First-principles data

With r2SCAN meta-GGA, we obtain for B-tantalum pentoxide in C2/c (+2.25% shear strain between [001] and [010]) (remark: doubtful) an effective mass of electrons of 1.49 m₀.
With r2SCAN meta-GGA, we obtain for InScN2 in R-3m an effective mass of electrons of 0.73 m₀.
Calculations on InGaAlN3 in Cm (+1.12% shear strain between [001] and [010]) with DFT (PBE) yield an effective mass of electrons of 0.13 m₀.
Calculations on AlGa2InS6 in R3 with DFT (PBEsol) yield an effective mass of electrons of 0.11 m₀.
With DFT (PBEsol), we obtain for YTaO4 (yttrium tantalate) in P-4m2 (remark: doubtful) an effective mass of electrons of 0.66 m₀.
With PBE+D3(BJ), we obtain for W4S5Se3 in Cm (remark: doubtful) an effective mass of electrons of 0.49 m₀.
With WC, we obtain for Sc2O2Se in I4/mmm an effective mass of electrons of 3.26 m₀.
With DFT (PBEsol), we obtain for Pt3ZnCaO8 in R3m an effective mass of electrons of 1.24 m₀.
Calculations on InCu2ScO4 in C2/m with r2SCAN meta-GGA yield an effective mass of electrons of 0.53 m₀.
With PBE+D3(BJ), we obtain for SF4 (sulfur tetrafluoride) in P212121 (remark: doubtful) an effective mass of electrons of 5.68 m₀.
With r2SCAN meta-GGA, we obtain for ScBiAl2O6 in P4/mmm an effective mass of electrons of 1.30 m₀.
Calculations on Zr2SrBaO6 in Pmm2 (-0.5% uniaxial strain along [010]) with r2SCAN meta-GGA yield an effective mass of electrons of 0.63 m₀.
Calculations on Al3Ga2Sc3N8 in Cm with DFT (PBE) yield an effective mass of electrons of 0.72 m₀.
With DFT (PBE), we obtain for AlGa2N3 in Cc (-2% biaxial strain in the (001) plane) an effective mass of electrons of 0.22 m₀.
Calculations on Zn2Hg3CdS6 in P3m1 with DFT (PBE) (remark: doubtful: the gap is so narrow that the bands may be inverted) yield an effective mass of electrons of 0.04 m₀.
With DFT (PBE), we obtain for Zr5SrBa4O15 in Cmmm an effective mass of electrons of 0.51 m₀.